Calculated properties

When an O atom (bonded to 3 In and 1 Ga at 1.88 to 2.54 Å) in amorphous InGaZnO₄ (a-InGaZnO₄) (melt-quench model no. 2, without defects) is calculated with r²SCAN with semicore states (remark: such values missed their lab check; a learned potential made the glass), the ¹⁷O quadrupole coupling constant (C_Q) is 3.67 MHz.